First-principles data

We ran PBEsol+DMFT on SnMoS3Te [P3m1] (at a pressure of 4 GPa) and found that its largest local d moment surviving at long times in the paramagnet is 0.000 Bohr magnetons, its largest unscreened (instantaneous) d-shell local moment is 1.740 Bohr magnetons and its mass enhancement factor is 1.011. When W3NbC2N2 [Pmm2] is calculated with PBEsol+DMFT, the largest local d moment surviving at long times in the paramagnet is 0.000 Bohr magnetons, the largest unscreened (instantaneous) d-shell local moment is 1.635 Bohr magnetons and the mass enhancement factor is 1.010. When B2 TiCo [Pm-3m] (+1% biaxial strain in the (110) plane) is calculated with PBEsol+DMFT, the largest local d moment surviving at long times in the paramagnet is 0.501 Bohr magnetons, the largest unscreened (instantaneous) d-shell local moment is 1.626 Bohr magnetons and the mass enhancement factor is 1.727. We ran PBEsol+DMFT on LiNbO2 [P63/mmc] (+1% [11-20] uniaxial strain) and found that its largest local d moment surviving at long times in the paramagnet is 0.000 Bohr magnetons and its largest unscreened (instantaneous) d-shell local moment is 1.512 Bohr magnetons. We ran PBEsol+DMFT on IrPdGe [P-62m] and found that its largest local d moment surviving at long times in the paramagnet is 0.025 Bohr magnetons, its largest unscreened (instantaneous) d-shell local moment is 0.753 Bohr magnetons and its mass enhancement factor is 1.019. When L12 Ni3Ge [Pm-3m] is calculated with PBEsol+DMFT, the largest local d moment surviving at long times in the paramagnet is 0.083 Bohr magnetons, the largest unscreened (instantaneous) d-shell local moment is 1.004 Bohr magnetons and the mass enhancement factor is 1.556. When Cu2Sb-type MnAlGe [P4/nmm] (+1% biaxial strain in the (110) plane) is calculated with PBEsol+DMFT, the largest local d moment surviving at long times in the paramagnet is 2.198 Bohr magnetons and the largest unscreened (instantaneous) d-shell local moment is 2.742 Bohr magnetons. We ran PBEsol+DMFT on FeN [I4/mmm] and found that its largest local d moment surviving at long times in the paramagnet is 1.950 Bohr magnetons, its largest unscreened (instantaneous) d-shell local moment is 2.504 Bohr magnetons and its mass enhancement factor is 4.137. When MnHfF6 [Fm-3m] is calculated with PBEsol+DMFT, the largest local d moment surviving at long times in the paramagnet is 4.918 Bohr magnetons and the largest unscreened (instantaneous) d-shell local moment is 4.926 Bohr magnetons. When V3Au5 [Amm2] is calculated with PBEsol+DMFT, the largest local d moment surviving at long times in the paramagnet is 2.654 Bohr magnetons and the largest unscreened (instantaneous) d-shell local moment is 3.033 Bohr magnetons. We ran PBEsol+DMFT on Ca3CoC4 [C2/m] and found that its largest local d moment surviving at long times in the paramagnet is 0.417 Bohr magnetons, its largest unscreened (instantaneous) d-shell local moment is 1.373 Bohr magnetons and its mass enhancement factor is 1.763. When Co2NiCdN [P4/mmm] is calculated with PBEsol+DMFT, the largest local d moment surviving at long times in the paramagnet is 0.871 Bohr magnetons, the largest unscreened (instantaneous) d-shell local moment is 1.555 Bohr magnetons and the mass enhancement factor is 3.063.